Computed values

Boltzmann equation in r2SCAN+rVV10 gives In2GaAlSiTe4 in No. 1 (temperature: 300) a BTE-calculated mean phonon thermal conductivity κ_ph at 300 K using the r²SCAN functional of 4.42 W/(m·K), a minimum over directions of the lattice thermal conductivity κ_l at 300 K from r2SCAN Boltzmann transport of 4.06 W/(m·K), a κ_L anisotropy (max/min) at 300 K from the r²SCAN phonon BTE of 1.21, an average frequency-normalised phonon linewidth at 300 K (Boltzmann transport, r2SCAN) of 0.88 % and a wave-like tunneling fraction of the lattice thermal conductivity at 300 K from the Boltzmann transport equation with r2SCAN of 0.81 %.
first-order quasi-harmonic phonons in HSE06 (with r2SCAN's k-mesh correction) predicts that CoAlO3 in No. 161 has a quasi-harmonic atomic volume at 300 K (HSE06) of 8.52 Å3/atom and a fraction of the positive contribution to thermal expansion canceled by modes with negative Grüneisen parameters at 300 K (HSE06) of 0.00 %.
r2SCAN, calibrated predicts that CsSb(SO4)2 in No. 147 has a δ_IS(¹²¹Sb) of -12.93 mm/s.
Boltzmann transport at a constant relaxation time (r2SCAN's bands fitted to HSE06's, with spin-orbit coupling) gives InAlSb2 in No. 122 (temperature: 300, bands: hse06, doping: 19) a thermopower at n = 10¹⁹ cm⁻³ and T = 300 K within the constant scattering time approximation of -180 μV/K, an electron conductivity effective mass at 300 K and a carrier concentration of 10¹⁹ cm⁻³ of 0.13 m_e, a N_v*K* for 10¹⁹ electrons/cm³ at T = 300 K of 4.8, a maximum n-type power factor at 300 K (τ = 10 fs) of 12.7 μW/(cm K²), a (S²σ)_max for electron doping along the highest-PF axis (CRTA, τ = 10 fs, T = 300 K) of 13.3 μW/(cm K²) and an n-type power factor anisotropy at 300 K (best-axis peak over worst-axis value at the same doping) of 1.2.
r2SCAN+rVV10 gives Sc2BiTe(211) surface in No. 57 a specific surface energy of 0.99 J m⁻².
DFT (r2SCAN) predicts that VRu2Rh8Ir in No. 25 has a hyperbolic bandwidth of 0.00 eV, a CIELAB chroma of 1, a CIE L* of 88, a CIELAB a* of 1, a CIELAB b* of 1 and a minimum plasma energy over polarizations of 3.51 eV.
hybrid DFT (HSE06) gives NaAgIn2Se4 in No. 166 a theoretical smallest direct band-gap energy E_g,dir of 0.94 eV.
an optimally tuned hybrid with spin-orbit coupling gives SrCa2O3 in No. 164 a theoretical energy band gap of 5.99 eV.
r2SCAN+U gives Ag3In2V3O12 in No. 230 (temperature: 300) a r2SCAN+U Boltzmann-transport lattice thermal conductivity κ_l along the highest-κ direction at 300 K of 1.10 W/(m·K), an average lattice thermal conductivity of the isotopically pure crystal at 300 K (BTE, r2SCAN+U) of 1.13 W/(m·K), a Γ_4ph/Γ_total of heat-carrying phonons at 300 K (r2SCAN+U, BTE) of 14.1 %, a thermal-conductivity-weighted median phonon mean free path Λ_50 at 300 K (Boltzmann transport, r2SCAN with Hubbard U) of 5.0 nm, an a-axis lattice thermal conductivity κ_lat at 300 K (r2SCAN+U, phonon BTE) of 1.10 W/(m·K) and a b-axis lattice thermal conductivity κ_l at T = 300 K from Boltzmann transport theory at the r²SCAN+U level of 1.10 W/(m·K).
DFT (r2SCAN) gives the (100) surface of ScWC in F-43m a work function Φ of 3.36 eV.
DFT (r2SCAN) gives InAlO2 in No. 227 a modulus of elasticity in shear of 33 GPa and an E of 90 GPa.
hybrid DFT (HSE06) predicts that sodium auride in No. 225 has a theoretical smallest direct band-gap energy E_g,dir of 2.04 eV, a theoretical E_gap with SO coupling of 1.27 eV, a theoretical density of 6.67 g/cm3 and a decomposition energy (negative if stable) of 223 meV/atom.